Computed values

compound & symmetry & system & theory & remark & ionization potential (IP) [eV] & lab value \\
\hline
Y2(CN2)3 & R-3c & (10-11) surface, ending in CN2 over N, from the bulk band edges & HSE06 hybrid DFT & - & 7.5 & - \\
SrCaZn$_{2}$F$_{8}$(101) surface & I-4, no. 82 & F-terminated, with Zn beneath, from the bulk band edges & HSE06 hybrid DFT & - & 9.9 & - \\
KMgP(103) surface & P4/nmm, no. 129 & KP-terminated, with Mg beneath, from the bulk band edges & r2SCAN meta-GGA & - & 3.4 & - \\
K$_{4}$B$_{10}$O$_{15}$(OH)$_{4}$(110) surface & C2/c, no. 15 & terminated by half a plane of O, with H, O (out of B$_{2}$O$_{5}$), B (out of KB$_{2}$OH), O (out of 3 O), half a plane of B, 2 O (out of 3 O), KBOH (out of KB$_{2}$OH), B$_{2}$O$_{4}$ (out of B$_{2}$O$_{5}$), BH, B, half a plane of O and K$_{2}$BO$_{3}$ beneath, from the bulk band edges & HSE06 hybrid DFT & - & 8.5 & - \\
Na$_{2}$PdCl$_{4}$(001) surface & P4/ncc, no. 130 & PdCl$_{4}$-terminated, with 4 Na beneath, from the bulk band edges & r2SCAN meta-GGA & - & 6.9 & - \\
chalcopyrite BeSnAs2 & I-42d & (101) surface, ending in Sn over As, from the bulk band edges & r2SCAN meta-GGA & - & 5.0 & - \\
Sr2LaSbO6 & P21/c & (001) surface, ending in O over O and LaSb, from the bulk band edges & HSE06 hybrid DFT & - & 6.1 & - \\
KVP$_{2}$S$_{7}$(021) surface & C2, no. 5 & S-terminated, with S and V beneath, from the bulk band edges & r2SCAN meta-GGA & - & 5.9 & - \\
BaMg$_{2}$OsH$_{8}$(101) surface & P4$_{2}$/mmc, no. 131 & terminated by half a plane of H, with H beneath, from the bulk band edges & r2SCAN meta-GGA & - & 5.3 & - \\
Co(VO)$_{2}$(PO$_{4}$)$_{2}$(010) surface & P2$_{1}$/c, no. 14 & P-terminated, with CoO$_{4}$ beneath, from the bulk band edges & HSE06 hybrid DFT & - & 7.5 & - \\
K$_{2}$CoCl$_{4}$(100) surface & P2$_{1}$/c, no. 14 & K-terminated, with Cl beneath, from the bulk band edges & HSE06 hybrid DFT & - & 6.6 & - \\
IrSiTe(100) surface & P2$_{1}$/c, no. 14 & Te-terminated, with Ir beneath, from the bulk band edges & r2SCAN meta-GGA & - & 5.3 & - \\
In$_{2}$AlP$_{3}$(001) surface & I-4m2, no. 119 & terminated by half a plane of In, with P and Al beneath, from the bulk band edges & HSE06 hybrid DFT & - & 5.2 & - \\
ZnO(21-30) surface & - & ZnO-terminated, with ZnO beneath, from the bulk band edges & r2SCAN meta-GGA & - & 6.2 & ZnO (P63mc): ionisation energy 7.82 eV (photoemission threshold) \\
AlPO$_{4}$·2H$_{2}$O(001) surface & P2$_{1}$/c, no. 14 & terminated by half a plane of H, with O, H, O, O, PH, AlO, O, H, O and OH beneath, from the bulk band edges & r2SCAN meta-GGA & - & 8.2 & - \\
Ba$_{8}$In$_{8}$O$_{19}$(110) surface & Cm, no. 8 & Ba-terminated, with O and InO beneath, from the bulk band edges & r2SCAN meta-GGA & - & 3.6 & - \\
Cu$_{4}$TiS$_{4}$(001) surface & I-42m, no. 121 & Cu-terminated, with 2 S beneath, from the bulk band edges & r2SCAN meta-GGA & - & 6.2 & - \\
ZnNiP4O12 & C2/c & (100) surface, ending in O over PO, from the bulk band edges & r2SCAN+U & - & 9.1 & - \\
Bi$_{3}$GaO$_{6}$(010) surface & Cmc2$_{1}$, no. 36 & terminated by 2 O, with O beneath, from the bulk band edges & HSE06 hybrid DFT & - & 6.7 & - \\
C8H8BF2LiN2O4 & P21/m & (100) surface, ending in F (out of C2F) over B, O2F, 2 C, 2 H, 2 O, 2 H, 2 H, 2 C, Li, 2 C (out of C2F) and C2H2, from the bulk band edges & HSE06 hybrid DFT & - & 9.4 & - \\
Na(H$_{3}$PO$_{4}$)(HSO$_{4}$) & P2$_{1}$, no. 4 & (001)-oriented surface, H-terminated, with O, O and P beneath, from the bulk band edges & HSE06 hybrid DFT & - & 8.2 & - \\
layered perovskite Li$_{2}$La$_{2}$Ti$_{3}$O$_{10}$(101) surface & - & O-terminated, with La beneath, from the bulk band edges & r2SCAN meta-GGA & - & 5.1 & - \\
Cs$_{2}$MnBr$_{4}$(100) surface & Pnma, no. 62 & Cs-terminated, with Br and Cs beneath, from the bulk band edges & HSE06 hybrid DFT & - & 5.7 & - \\
Ba$_{4}$YSbO$_{8}$(010) surface & Cmmm, no. 65 & O-terminated, with Ba$_{2}$O beneath, from the bulk band edges & HSE06 hybrid DFT & - & 4.6 & - \\
Ba2Pt3O8 & C2/m & (100) surface, ending in Ba over 3 O, from the bulk band edges & HSE06 hybrid DFT & The ionisation energy lies outside the usual range, so it may be wrong & 2.5 & - \\
Sr$_{2}$NbMoO$_{6}$(100) surface & C2/m, no. 12 & Sr$_{2}$O$_{2}$-terminated, with 2 O beneath, from the bulk band edges & r2SCAN+U & - & 2.5 & - \\
Sr$_{2}$CoF$_{6}$(100) surface & P2$_{1}$/c, no. 14 & F-terminated, with Sr, F and F beneath, from the bulk band edges & HSE06 hybrid DFT & - & 5.9 & - \\
Ba$_{6}$TeSe$_{2}$S$_{3}$(100) surface & C2/m, no. 12 & BaSeS-terminated, with Ba beneath, from the bulk band edges & HSE06 hybrid DFT & - & 4.5 & - \\
ordered Cs$_{0.4}$Li$_{0.6}$I(010) surface & C2/m, no. 12 & Cs$_{2}$Li$_{3}$I$_{5}$-terminated, with Cs$_{2}$Li$_{3}$I$_{5}$ beneath, from the bulk band edges & HSE06 hybrid DFT & - & 6.2 & - \\
hexagonal InGaO$_{3}$(10-10) surface & - & GaO$_{2}$-terminated, with In$_{2}$O$_{2}$ beneath, from the bulk band edges & r2SCAN meta-GGA & - & 6.6 & - \\
Ba$_{6}$Fe$_{8}$S$_{15}$(100) surface & I4/m, no. 87 & terminated by half a plane of Ba, with 2 S beneath, from the bulk band edges & HSE06 hybrid DFT & - & 4.6 & - \\
CaWF5 & C2/c & (11-1) surface, ending in half a plane of W over 2 F, from the bulk band edges & r2SCAN+U & - & 5.7 & - \\